First-principles data

When Zr6Al2CO [C2/m, no. 12] (-1.2% biaxial strain in the (001) plane) is calculated with DFT-PBEsol, the lattice parameter a is 11.26 Å, the length of lattice vector b is 3.329 Å, the unit-cell parameter c is 9.060 Å, the density ρ is 6.154 g/cm^3, the mean nearest-neighbor separation is 2.377 Å and the minimum distance from C to its nearest neighbors is 2.256 Å. We ran DFT-r2SCAN on ZrNbCu2 [Amm2, no. 38] and found that its lattice parameter a is 4.018 Å, its length of lattice vector b is 3.065 Å, its unit-cell parameter c is 10.46 Å, its density ρ is 8.024 g/cm^3 and its mean nearest-neighbor separation is 2.582 Å. When TiMoRu6 [P-6m2, no. 187] (-0.8% biaxial strain in the (11-20) plane) is calculated with DFT-PBEsol, the lattice parameter a is 5.427 Å, the unit-cell parameter c is 4.253 Å, the density ρ is 11.39 g/cm^3, the mean nearest-neighbor separation is 2.639 Å, the minimum distance from Ti to its nearest neighbors is 2.629 Å and the maximum first-shell bond length around titanium is 2.747 Å. When CrGaO3 [R32, no. 155] is calculated with DFT-PBEsol, the lattice parameter a is 4.997 Å, the unit-cell parameter c is 13.34 Å, the density ρ is 5.864 g/cm^3, the mean nearest-neighbor separation is 1.946 Å, the minimum distance from O to its nearest neighbors is 1.936 Å and the maximum first-shell bond length around oxygen is 2.062 Å. When CsK2CoF5 [P4/mbm, no. 127] is calculated with PBE+U, the lattice parameter a is 7.463 Å and the unit-cell parameter c is 6.315 Å. When FePSe3 [R-3, no. 148] (-1.2% biaxial strain in the (0001) plane) is calculated with PBE+D3(BJ) (remark: doubtful), the lattice parameter a is 6.086 Å, the unit-cell parameter c is 17.43 Å, the density ρ is 5.769 g/cm^3, the mean nearest-neighbor separation is 2.294 Å, the minimum distance from P to its nearest neighbors is 2.162 Å and the maximum first-shell bond length around phosphorus is 2.311 Å. We ran DFT-PBEsol on WMo2Si6 [C222, no. 21] (-1% biaxial strain in the (010) plane) and found that its lattice parameter a is 4.534 Å, its length of lattice vector b is 7.966 Å, its unit-cell parameter c is 6.515 Å, its density ρ is 7.681 g/cm^3, its mean nearest-neighbor separation is 2.534 Å and its minimum distance from Si to its nearest neighbors is 2.527 Å. We ran DFT-PBEsol on Ta4Nb4SiCN4 [C222, no. 21] and found that its lattice parameter a is 6.307 Å, its length of lattice vector b is 8.854 Å, its unit-cell parameter c is 6.409 Å, its density ρ is 11.06 g/cm^3, its mean nearest-neighbor separation is 2.138 Å and its minimum distance from C to its nearest neighbors is 2.095 Å. We ran DFT-PBEsol on a 2D sheet of vanadium diselenide and found that its lattice parameter a is 3.261 Å, its mean nearest-neighbor separation is 2.457 Å, its thickness between the outermost atoms is 3.157 Å, its minimum distance from V to its nearest neighbors is 2.457 Å and its maximum first-shell bond length around vanadium is 2.457 Å. When Nb3VO8 [Cmmm, no. 65] is calculated with DFT-PBE, the lattice parameter a is 6.782 Å, the length of lattice vector b is 6.848 Å, the unit-cell parameter c is 6.003 Å, the density ρ is 5.451 g/cm^3 and the mean nearest-neighbor separation is 2.014 Å. We ran DFT-PBE on VMoC [P3m1] (-1% biaxial strain in the (11-20) plane) and found that its lattice parameter a is 2.964 Å, its unit-cell parameter c is 4.530 Å, its density ρ is 7.596 g/cm^3, its mean nearest-neighbor separation is 2.040 Å, its minimum distance from V to its nearest neighbors is 2.011 Å and its maximum first-shell bond length around vanadium is 2.026 Å. We ran DFT-PBE on LAO [I4/mcm, no. 140] and found that its lattice parameter a is 5.382 Å, its unit-cell parameter c is 7.661 Å, its density ρ is 6.402 g/cm^3, its mean nearest-neighbor separation is 2.040 Å, its minimum distance from La to its nearest neighbors is 2.533 Å and its maximum first-shell bond length around lanthanum is 2.878 Å. When LaAlO3 (rhombohedral perovskite, R-3c) is measured, the density is 6.51 g/cm³. We ran rev-vdW-DF2 on PdSeS [Pca21, no. 29] (-1.5% uniaxial strain along [010]) and found that its lattice parameter a is 5.702 Å, its length of lattice vector b is 7.274 Å, its unit-cell parameter c is 5.785 Å, its density ρ is 6.020 g/cm^3, its mean nearest-neighbor separation is 2.301 Å and its minimum distance from Pd to its nearest neighbors is 2.363 Å. When La2ScAlO6 [P-6m2, no. 187] is calculated with DFT-PBE, the lattice parameter a is 3.763 Å, the unit-cell parameter c is 11.86 Å, the density ρ is 5.090 g/cm^3 and the mean nearest-neighbor separation is 2.060 Å. When α-silicon nitride [P31c, no. 159] is calculated with DFT-PBE, the lattice parameter a is 7.810 Å, the unit-cell parameter c is 5.660 Å, the density ρ is 3.116 g/cm^3, the mean nearest-neighbor separation is 1.740 Å and the d_min(Si–any atom) is 1.733 Å. Experimentally, Si3N4 (P31c) has a = 7.748, c = 5.618 Å (α, 298 K) and a density of 3.2 g/cm³ (α, 300 K). When Mn3V2P4 [P63/mmc, no. 194] is calculated with DFT-PBE, the lattice parameter a is 7.535 Å and the unit-cell parameter c is 5.164 Å. When HfPbO4 [P-4m2, no. 115] (at 5 GPa) is calculated with DFT-PBEsol, the lattice parameter a is 3.602 Å, the unit-cell parameter c is 5.361 Å, the density ρ is 10.73 g/cm^3, the mean nearest-neighbor separation is 2.080 Å and the ⟨d⟩ from the Pb site to its 4 NNs is 2.118 Å. We ran PBE+U on Eu4Sc7Ru4 [Fm-3m, no. 225] and found that its lattice parameter a is 13.95 Å. We ran DFT-r2SCAN on Ta2W2CN3 [Imm2, no. 44] (+1.2% uniaxial strain along [100]) and found that its lattice parameter a is 2.968 Å, its length of lattice vector b is 11.42 Å, its unit-cell parameter c is 5.042 Å, its density ρ is 15.23 g/cm^3, its mean nearest-neighbor separation is 2.195 Å and its minimum distance from C to its nearest neighbors is 2.180 Å. We ran DFT-r2SCAN on gaspéite (nickel carbonate) and found that its lattice parameter a is 4.597 Å, its unit-cell parameter c is 14.62 Å, its density ρ is 4.420 g/cm^3, its mean nearest-neighbor separation is 1.445 Å, its minimum distance from O to its nearest neighbors is 1.290 Å and its maximum first-shell bond length around oxygen is 1.290 Å. In the lab, it shows a = 4.598, c = 14.723 Å (calcite type, 299 K, X-ray diffraction) and a density of 4.4 g/cm³. We ran DFT-r2SCAN on Sr2NbWO6 [P4/m] (at 12 GPa) and found that its lattice parameter a is 5.554 Å, its unit-cell parameter c is 3.957 Å, its density ρ is 7.455 g/cm^3, its mean nearest-neighbor separation is 2.106 Å, its minimum distance from O to its nearest neighbors is 1.970 Å and its maximum first-shell bond length around oxygen is 1.982 Å. When ordered Ga0.5Al0.5N [P3m1, no. 156] is calculated with DFT-PBE, the lattice parameter a is 3.173 Å, the unit-cell parameter c is 20.54 Å, the density ρ is 4.625 g/cm^3, the mean nearest-neighbor separation is 1.926 Å, the minimum distance from Al to its nearest neighbors is 1.908 Å and the maximum first-shell bond length around aluminum is 1.924 Å. We ran PBE+D3(BJ) on selenium [P3121, no. 152] and found that its lattice parameter a is 4.059 Å, its unit-cell parameter c is 5.135 Å, its density ρ is 5.368 g/cm^3 and its mean nearest-neighbor separation is 2.445 Å. Measurements on it find a = 4.366, c = 4.959 Å (hexagonal (hP3)) and a density of 4.79 g/cm³ (α, blue, hexagonal, 293 K). When FeCoPtNi5 [P4/mmm] (+1.2% uniaxial strain along [110]) is calculated with DFT-PBE, the lattice parameter a is 3.624 Å, the unit-cell parameter c is 7.147 Å, the density ρ is 10.67 g/cm^3, the mean nearest-neighbor separation is 2.511 Å, the minimum distance from Ni to its nearest neighbors is 2.499 Å and the maximum first-shell bond length around nickel is 2.591 Å.